Calculated properties

A tin-on-aluminum substitution in orthorhombic Al2Cu (No. 71) (substitution level 1/18) was studied in GGA-PBEsol, where its DOS within ~0.4 eV of E_F equals 0.343 states/eV per atom.